First-principles data

Task: estimate the PBE+D3(BJ) result for Re4S5Te3 [Pm, monoclinic].
Answer: density 8.996 g/cm3, average nearest-neighbor distance ⟨dNN⟩ 2.460 Å, a 5.890 Å, unit-cell parameter b 3.131 Å, length of lattice vector c 12.90 Å and ∠(a, c) of the conventional cell 92.46 degrees

Task: estimate the PBE result for CsTlF3 [Fm-3m] (-1.6% biaxial strain in the (110) plane).
Answer: density 5.761 g/cm3, average nearest-neighbor distance ⟨dNN⟩ 2.473 Å, shortest bond length from F to its first coordination sphere 2.188 Å, largest F–ligand distance in the first coordination shell 2.206 Å and out-of-plane strain ε⊥ for the (110) orientation 1.768 %

Q: What does PBE give for intermetallic Mn2NiCo [Pmm2, orthorhombic]?
A: The density is 8.935 g/cm3, the average nearest-neighbor distance ⟨dNN⟩ is 2.434 Å, the a is 2.474 Å, the unit-cell parameter b is 3.937 Å, the length of lattice vector c is 4.340 Å and the mean bond length between the Ni site and its 12 nearest neighbours is 2.462 Å.

Task: estimate the PBEsol result for HfSiO [P4/nmm].
Answer: density 9.696 g/cm3, average nearest-neighbor distance ⟨dNN⟩ 2.206 Å, a 3.263 Å, length of lattice vector c 7.159 Å and mean bond length between the O site and its 5 nearest neighbours 2.336 Å

Task: estimate the PBEsol result for Al2AsSb [R3m, rhombohedral].
Answer: density 3.994 g/cm3, average nearest-neighbor distance ⟨dNN⟩ 2.529 Å, a 4.189 Å, length of lattice vector c 41.14 Å and mean bond length between the Al site and its 4 nearest neighbours 2.569 Å

Q: What does PBE give for Sn6TeS2Se3 [Cm]?
A: The density is 5.255 g/cm3, the average nearest-neighbor distance ⟨dNN⟩ is 2.789 Å, the a is 17.92 Å, the unit-cell parameter b is 4.125 Å, the length of lattice vector c is 10.84 Å and the ∠(a, c) of the conventional cell is 115.9 degrees.

Task: estimate the rev-vdW-DF2 result for NaAgB2C2 [P-3m1, trigonal].
Answer: density 5.009 g/cm3, average nearest-neighbor distance ⟨dNN⟩ 1.970 Å, a 2.805 Å, length of lattice vector c 8.587 Å and mean bond length between the Na site and its 18 nearest neighbours 2.694 Å

Task: estimate the rev-vdW-DF2 result for HgPbSSe [P3m1, trigonal].
Answer: density 6.575 g/cm3, average nearest-neighbor distance ⟨dNN⟩ 2.687 Å, a 4.387 Å, length of lattice vector c 7.862 Å and mean bond length between the Hg site and its 4 nearest neighbours 2.669 Å

Task: estimate the PBEsol result for Mg3ZnO4 [R-3m].
Answer: density 4.442 g/cm3, average nearest-neighbor distance ⟨dNN⟩ 2.107 Å, a 2.993 Å, length of lattice vector c 29.24 Å and closest interatomic contact involving zinc 2.136 Å

Q: What does PBEsol give for GaSbAs2 [R3m, rhombohedral]?
A: The density is 5.460 g/cm3, the average nearest-neighbor distance ⟨dNN⟩ is 2.575 Å, the a is 4.607 Å, the length of lattice vector c is 16.95 Å and the mean bond length between the Sb site and its 4 nearest neighbours is 2.658 Å.

Task: estimate the PBE result for the indium copper aluminum oxide InCuAl2O4 [P-6m2, hexagonal].
Answer: density 5.488 g/cm3, average nearest-neighbor distance ⟨dNN⟩ 1.962 Å, a 2.911 Å, length of lattice vector c 12.22 Å and mean bond length between the Al site and its 6 nearest neighbours 1.939 Å

Task: estimate the PBEsol result for TiW3CN3 [P3m1].
Answer: density 13.46 g/cm3, average nearest-neighbor distance ⟨dNN⟩ 2.152 Å, a 2.880 Å, length of lattice vector c 11.22 Å and mean bond length between the Ti site and its 6 nearest neighbours 2.204 Å

Task: estimate the LDA result for Sn2SeTe [R-3m, rhombohedral].
Answer: density 6.658 g/cm3, average nearest-neighbor distance ⟨dNN⟩ 2.993 Å, a 4.286 Å, length of lattice vector c 20.89 Å and mean bond length between the Sn site and its 6 nearest neighbours 3.027 Å

Task: estimate the PBEsol result for the barium zirconium hafnium oxide Ba2ZrHfO6 [P4/mmm, tetragonal].
Answer: density 7.362 g/cm3, average nearest-neighbor distance ⟨dNN⟩ 2.249 Å, a 4.164 Å, length of lattice vector c 8.330 Å and mean bond length between the Hf site and its 6 nearest neighbours 2.077 Å

Task: estimate the PBEsol result for beta-GaN.
Answer: density 6.110 g/cm3, average nearest-neighbor distance ⟨dNN⟩ 1.948 Å, a 4.498 Å and mean bond length between the Ga site and its 4 nearest neighbours 1.948 Å
When GaN (F-43m) is measured, the density is 6.095 g/cm³ (zincblende) and a = 4.5 Å (cubic).

Task: estimate the PBE result for the strontium ruthenium lead oxide Sr2RuPbO6 [I4/m, tetragonal].
Answer: density 6.642 g/cm3, average nearest-neighbor distance ⟨dNN⟩ 2.131 Å, a 5.797 Å, length of lattice vector c 8.622 Å and mean bond length between the Pb site and its 6 nearest neighbours 2.321 Å